DFT results

According to PW6B95-D3(BJ)//ωB97X-D3(BJ), the gas-phase insertion CrO2Cl2 + SiF2 → CrO2(SiClF2)Cl (remark: the same calculation in ωB97M-V missed its lab check on activation energies) has an activation enthalpy at 298 K (from separated reactants, singlet path) of 7.7 kJ/mol.
According to r²SCAN+rVV10, the reaction S-S + H2O → S-OH + H-S of one molecule with one S-S bond in amorphous-phase GeS2 (at one 2.06 Å bond picked for a low transition state, with the attacked S bonded to 1 S and 1 Ge, and the leaving S to 1 S and 1 Ge at an angle of 106° to the bond, with the molecule beside it, before it reacts) (remark: a learned potential made the glass) has a Bader charge of the attacked S of -0.32 e, a Bader charge of the leaving S of -0.32 e, a Bader charge of the molecule's O of -1.26 e and a Bader charge of the transferred H of 0.61 e.
According to LAK on r²SCAN geometries, an O atom (bonded to 4 In; 3.26 Å from the defect) at an O vacancy with one H 2.9 Å away (charge -1; as H on metal; the missing O was bonded to 2 In, 1 Ga and 1 Zn; the metals nearest to the vacant site are Ga at 1.4 Å, In at 2.0 Å, In at 2.2 Å, Zn at 2.4 Å and Ga at 3.2 Å) in amorphous multicomponent oxide with In, Ga and Zn cations in a mole ratio of 3:1:1 (remark: such values missed their lab check; a learned potential made the glass; the structure isn't a minimum in HSE06; it may ionize in a larger cell; metals trap two of the electrons, and in HSE06 such forms are almost never as stable as charge +1) has a quadrupole coupling C_Q of ¹⁷O of 3.75 MHz.
According to r2SCAN meta-GGA, cubic InAs in F-43m, no. 216 (in compression along [111], other stresses relaxed) has a distance between the In-As neighbours that the load stretches most (at 0% compressive strain) of 2.646 Å, a distance between the In-As neighbours that the load stretches most (at 0.8% compressive strain) of 2.644 Å, a distance between the In-As neighbours that the load stretches most (at 2% compressive strain) of 2.641 Å, a distance between the In-As neighbours that the load stretches most (at 4% compressive strain) of 2.638 Å, a distance between the In-As neighbours that the load stretches most (at 6% compressive strain) of 2.635 Å and a distance between the In-As neighbours that the load stretches most (at 8% compressive strain) of 2.634 Å.
According to r²SCAN-D4//ωB97X-D3(BJ), the gas-phase dissociative ionization e⁻ + BMe2(NC4H8) → BMe(NC4H8) + CH3⁺ + 2 e⁻ (ligand: pyrrolidino) (remark: not checked against measurements) has a thermochemical threshold energy at 0 K of 14.20 eV.
According to RPBE-D3//r²SCAN+rVV10, HBr on bare Si(111)-(2×2) featuring adatoms and rest atoms (coverage 0.65 per nm², reacted: split into Br (on Si) and H (on Si), 1 Br-H bond opened) (remark: the same calculation in r2SCAN+rVV10 missed its lab check; other products may be lower) has a reactive adsorption energy from the gas (negative if exothermic) of -2.41 eV.
According to rev-vdW-DF2, the reaction CpH* → (Cp)* + H* on Al/Cu-terminated θ-CuAl2(101) has a C-H distance in the transition state (breaking bond) of 1.49 Å, a magnitude of the transition state's imaginary frequency (rigid slab) of 697 cm-1, a net Bader charge on the adsorbate in the transition state of -0.42 e and a zero-point correction to the forward barrier of -0.18 eV.
At the r²SCAN+rVV10 level, a surface O atom (bonded to H and 2 Hf; donating an H bond to O; 0.5 Å below the adsorbate-free surface's top heavy atom) beside reacted acetic acid (split into C2H3O2 (on Hf) and H (on O)) on clean amorphous HfO2 surface (coverage 0.84 per nm²) (remark: one small patch, and a learned potential made the glass; other products may be lower) shows a bond length O-H of 1.00 Å, a bond length O-Hf of 2.14 Å and a hydrogen-bond length from H to its acceptor (donated to O) of 1.63 Å.
At the r²SCAN+rVV10 level, the band of the antisymmetric deformation of CH3 bonded to Al (2 modes per cell) at the reacting site after the step AlMe2* → AlMe* + Me* (earlier: AlMe3 monomer dissociates at its bond to Me) on bare a-InGaZnO4 (1.2 nm² cell) (remark: such values missed their lab check in r2SCAN+rVV10; one small patch, and a learned potential made the glass; the product may have lower forms) shows a harmonic wavenumber (intensity-weighted mean) of 1448 cm-1 and a harmonic wavenumber with D in place of H of 1046 cm-1.
At the r²SCAN+rVV10 with HSE06 band edges level, Ir substituting for Mg (IrMg) in tetragonal ordered Mg0.5Zn0.5Se in P-4m2, no. 115 (an ordered alloy) shows a zero phonon line (electron capture at charge +1) of 1.82 eV, a relaxation energy (electron capture at charge +1) of 0.35 eV, a mean phonon energy (electron capture at charge +1) of 23 meV, a lower bound on the Huang Rhys factor (electron capture at charge +1) of 15.0, a classical barrier to nonradiative capture (electron capture at charge +1) of 1.57 eV and an emission width at 300 K (electron capture at charge +1) of 0.33 eV.
At the r2SCAN meta-GGA level, Li substituting for Ga (LiGa) in GaAs (charge -2, Td symmetry, local vibrational mode: the only one, 3-fold degenerate) shows a share of the mode's kinetic energy (on the defect's Li) of 0.93.
According to r2SCAN meta-GGA, Co on C's site in Si2CN4 in Aea2 has a distance from the Co atom to its nearest neighbour, N (charge 0) of 1.67 Å, a displacement of the Co atom from the lattice site (charge 0) of 1.07 Å, a distance from the Co atom to its nearest neighbour, N (charge -2) of 1.70 Å, a displacement of the Co atom from the lattice site (charge -2) of 0.59 Å, a distance from the Co atom to its nearest neighbour, N (charge -3) of 1.72 Å and a displacement of the Co atom from the lattice site (charge -3) of 1.19 Å.